DFT results

Pt2 Rh1 Ru5 [P3m1] / PET-OMAD-S (machine-learned potential) / E_f 0.02 eV atom⁻¹
Ni2 Sn3 [P3̄m1] / MS1 (remark: doubtful: it includes the strain energy of another functional's geometry) / E_f -0.10 eV atom⁻¹
Bi1 La1 Na2 S4 [P2/m] / MACE-MPA-0 (machine-learned potential) / E_f -1.32 eV atom⁻¹
Al2 Pd5 [C2/c] / LDA (remark: doubtful: it includes the strain energy of another functional's geometry) / E_f -0.67 eV atom⁻¹